Computed values

[r²SCANh] CuGeAsTe (space group #160): density = 5.78 g/cm³, energy above competing phases = 56 meV/atom
[r²SCAN+U] norbergite-type Fe3BO6: density = 4.74 g/cm³, energy above competing phases = 3 meV/atom
[r²SCAN+rVV10] CdAl4P4Se (space group #160): density = 3.25 g/cm³, energy above competing phases = 29 meV/atom, cohesive energy = 4.03 eV/atom
[r2SCAN] La7Pd3 (space group #186): density = 6.96 g/cm³, energy above competing phases = -16 meV/atom, cohesive energy = 4.52 eV/atom, states at Fermi level = 1.04 per eV per atom
[r2SCAN] La7MgInAl7O24 (space group #1): density = 6.22 g/cm³, energy above competing phases = 92 meV/atom, cohesive energy = 6.46 eV/atom, states at Fermi level = 0.29 per eV per atom
[r²SCAN+rVV10] Pt2Te (space group #194): density = 14.83 g/cm³, energy above competing phases = 66 meV/atom, cohesive energy = 5.10 eV/atom, states at Fermi level = 0.49 per eV per atom
[r2SCAN] Ba2Hf2Ta13O32 (space group #148), NSP calculation: density = 9.16 g/cm³, cohesive energy = 7.41 eV/atom, states at Fermi level = 0.363 per eV per atom
[r²SCAN+rVV10] CuCd2GaTe4 (space group #31): density = 5.89 g/cm³, energy above competing phases = 23 meV/atom, cohesive energy = 2.86 eV/atom
[r2SCAN] TiNiAs (space group #62): density = 7.39 g/cm³, energy above competing phases = -37 meV/atom, cohesive energy = 4.88 eV/atom, states at Fermi level = 0.66 per eV per atom
[r²SCAN+rVV10] MgHgSi2As4 (space group #121): density = 5.16 g/cm³, energy above competing phases = 103 meV/atom, cohesive energy = 3.20 eV/atom
[r2SCAN] MoRu6Ga5 (space group #65): density = 10.63 g/cm³, energy above competing phases = -9 meV/atom, cohesive energy = 5.14 eV/atom, states at Fermi level = 0.49 per eV per atom
[r2SCAN] GaZr3Te3 (space group #11): density = 6.51 g/cm³, energy above competing phases = 71 meV/atom, cohesive energy = 4.73 eV/atom, states at Fermi level = 0.35 per eV per atom
[r²SCAN+rVV10] BaB4S7 (space group #31): density = 3.40 g/cm³, energy above competing phases = -17 meV/atom, cohesive energy = 4.98 eV/atom
[r2SCAN] Ti3VN2 (space group #63): density = 5.22 g/cm³, energy above competing phases = 57 meV/atom, cohesive energy = 6.06 eV/atom, states at Fermi level = 0.50 per eV per atom
[r2SCAN] Ba4Cr2WMoO12 (space group #166): density = 7.26 g/cm³, energy above competing phases = 24 meV/atom, cohesive energy = 5.92 eV/atom, states at Fermi level = 0.15 per eV per atom
[r2SCAN] TlAsSe2 (space group #14): density = 6.25 g/cm³, energy above competing phases = 8 meV/atom, cohesive energy = 2.79 eV/atom
[r2SCAN] CuInGeSe4 (space group #82): density = 5.23 g/cm³, energy above competing phases = -4 meV/atom, cohesive energy = 3.36 eV/atom
[r²SCAN+rVV10] Ca2Ir2Ga (space group C2/c): density = 8.64 g/cm³, energy above competing phases = 6 meV/atom, cohesive energy = 5.13 eV/atom, states at Fermi level = 0.52 per eV per atom
[r2SCAN] ErCoSi (space group #62): density = 8.68 g/cm³, energy above competing phases = 26 meV/atom, states at Fermi level = 0.65 per eV per atom
[r²SCAN+rVV10] LiCaMgSiN3 (space group C2/m): density = 2.92 g/cm³, energy above competing phases = 5 meV/atom, cohesive energy = 4.80 eV/atom
[r²SCAN+rVV10] MgAsSe3 (space group #12): density = 4.44 g/cm³, energy above competing phases = 55 meV/atom, cohesive energy = 3.21 eV/atom
[r2SCAN] B2 RhGa (space group Pm-3m): density = 10.59 g/cm³, energy above competing phases = -59 meV/atom, cohesive energy = 4.87 eV/atom, states at Fermi level = 0.30 per eV per atom
[r²SCAN+rVV10] iron trialuminide (space group #136): density = 3.74 g/cm³, energy above competing phases = 26 meV/atom, cohesive energy = 4.23 eV/atom; vs lab value: FeAl3 (monoclinic, C2/m): density 3.95 g/cm³
[r²SCAN+rVV10] Zr2GeAsTe2 (space group #115): density = 6.84 g/cm³, energy above competing phases = 16 meV/atom, cohesive energy = 4.99 eV/atom, states at Fermi level = 0.25 per eV per atom
[r²SCAN+U+rVV10] Ca2NiWO6 (space group P21/c): density = 6.11 g/cm³, energy above competing phases = -13 meV/atom
[r²SCAN+rVV10] ilmenite-type zinc tin trioxide (space group #148): density = 6.83 g/cm³, energy above competing phases = 47 meV/atom, cohesive energy = 4.53 eV/atom
[r²SCAN+rVV10] Th3Pt4Zn4 (space group Immm): density = 13.35 g/cm³, energy above competing phases = -15 meV/atom, cohesive energy = 5.52 eV/atom, states at Fermi level = 0.53 per eV per atom
[r²SCAN+U] Cu16ScIn7O32 (space group #5): density = 6.86 g/cm³, energy above competing phases = 32 meV/atom
[r2SCAN] Sr3PbCl8 (space group #139): density = 3.66 g/cm³, energy above competing phases = 4 meV/atom, cohesive energy = 4.01 eV/atom
[r2SCAN] Ti4NiBi2 (space group #140): density = 8.16 g/cm³, energy above competing phases = -45 meV/atom, cohesive energy = 4.33 eV/atom, states at Fermi level = 0.41 per eV per atom
[r²SCAN+rVV10] magnesium antimonate (space group #162): density = 5.82 g/cm³, energy above competing phases = 76 meV/atom, cohesive energy = 4.67 eV/atom; vs lab value: MgSb2O6 (byströmite, P42/mnm): density 5.99 g/cm³ (calculated from X-ray cell)
[r2SCAN] Y2GaGe2 (space group Immm): density = 6.06 g/cm³, energy above competing phases = 37 meV/atom, cohesive energy = 4.57 eV/atom, states at Fermi level = 0.44 per eV per atom